Calculations on gamma-CuBr (space group F-43m) with DFT (r2SCAN) yield an electron effective mass of 0.19 m0. In experiments on it, the electron mass is 0.25 m_e (cubic (Td), single crystal).
With PET-MAD-S 1.6 (machine-learned potential), we obtain for H3 K1 Mg1 (space group Pm-3m) (-0.75% [111] uniaxial strain) an E(ε) − E(0) of 0.224 meV per atom and an applied uniaxial stress (σ > 0 for tension) of -0.768 GPa.
Calculations on Rb2 S1 (space group Fm-3m) (fixed Rb2Se cell) with PBEsol0 yield a theoretical energy gap of 3.31 eV.
Calculations on Be1 Te1 (space group F-43m) (P = 6 GPa) with DFT (PBEsol) yield an a-axis length of 5.454 Å, a ρ of 5.593 g/cm³, a nearest-neighbor distance averaged over all atoms of 2.362 Å, a distance from tellurium to the closest atom in its first coordination shell of 2.362 Å, a first-shell Te bond distance (max.) of 2.362 Å and a relative change in volume ΔV/V_0 of -7.975 %. Measurements on Be1 Te1 (F-43m) at ambient pressure find a = 5.622 Å and a density of 5.09 g/cm³.